First-principles data

formula; space group; system; functional; remark; highest phonon wavenumber at q = 0 (without LO–TO splitting) [1/cm]
CuInSn; R3m; -; SevenNet-0 (machine-learned potential); without LO-TO splitting; 146
Pb3Sn2CdS6; C2/m; -; DFT (PBEsol); without LO-TO splitting; 235
Ti6Ga2Se; Fm-3m; -; SG4; without LO-TO splitting; 409
Al4N2AsSb; Pmm2; -; PET-OMAD-S (machine-learned potential); without LO-TO splitting; 671
NiAl2Cu3; Pmmm; -; r2SCAN meta-GGA; without LO-TO splitting; 350
Cd2ScPd3; P4/mmm; -; BEEF-vdW; without LO-TO splitting; 233
VNi5As; P4/mmm; -; r2SCAN meta-GGA; without LO-TO splitting; 299
Pd3Si; Pm-3m; -; HSE06 hybrid DFT; without LO-TO splitting; 245
Sc2CI2; R-3m; initial space group C2/m; rev-vdW-DF2; without LO-TO splitting; 492
LiFeF6; R-3; -; PET-OMat-S (machine-learned potential); without LO-TO splitting; 655
LaInSe3; R3m; -; rev-vdW-DF2; without LO-TO splitting; 223
Mn2CuSi; F-43m; -; SevenNet-l3i5 (machine-learned potential); without LO-TO splitting; 315
SbAlBP3; Imm2; -; MACE-MPA-0 (machine-learned potential); "doubtful: it relaxed to a cell whose proportions differ from the given one's by over 8%; without LO-TO splitting"; 487
CTe2; Pbcn; under 1.5 GPa pressure; DFT-LDA; without LO-TO splitting; 1079
Na2AlH5; P4/mmm; -; PET-OMAD-S (machine-learned potential); without LO-TO splitting; 1893
CoFe8Ni3; P2/m; -; EAM (force field); without LO-TO splitting; 312